Computed values

AuCu3-type YTl3, on the lattice of UTl3 | r2SCAN | average DOS within approximately ±0.4 eV of the Fermi level 0.511 states/eV per atom | maximum zone-centre vibrational frequency of the computational cell 128.6 cm-1
CaNi5Se6 [C2/m] | r2SCAN | average DOS within approximately ±0.4 eV of the Fermi level 0.531 states/eV per atom
Ti3VS6Se2 [P3m1], on the lattice of W3VS6Se2 | LDA | average DOS within approximately ±0.4 eV of the Fermi level 0.533 states/eV per atom | degree of spin polarisation around E_F -1.34 % | largest on-site spin moment 0.581 μB
Hf4ZrSe8Te2 [P3m1], at 2 GPa | HSE06 | average DOS within approximately ±0.4 eV of the Fermi level 0.119 states/eV per atom